DFT results

1. hexagonal NiMg2Ge (space group P6_3/mmc): r2SCAN reflectance at a wavelength of 450 nm 52 %, reflectance at a wavelength of 550 nm 52 %, reflectance at a wavelength of 633 nm 52 %, reflectance at a wavelength of 650 nm 50 %